Computed values

| Formula | Symmetry | System | Method | Remark | Result |
|---|---|---|---|---|---|
| hexagonal NpIrSn | P6̄2m | - | HISS | - | electronic density of states near the Fermi level (within about 0.4 eV) 0.228 states/eV per atom; electron spin polarization in an energy window around EF 36.34 %; max. atomic spin moment ms 3.053 μ_B |
| monoclinic SrAg₄In₈ | C2/m | neutral In monovacancy (VIn) (14-fold site), 26-atom cell, from the pure elements | MS0 | doubtful: it includes the strain energy of another functional's geometry | formation energy 0.55 eV |
| galena (PbS) | Fm-3m | neutral Li interstitial, 32-atom cell, Pb-rich | WC | doubtful: it includes the strain energy of another functional's geometry | formation energy -0.39 eV |
| monoclinic SrP₂ | P2₁/c | (001) facet, 8.9 Å film | PBEsol | doubtful: the cells may differ in a second way, such as a distortion that only some of them made, so their differences needn't come from the stated change | ionization potential 3.60 eV |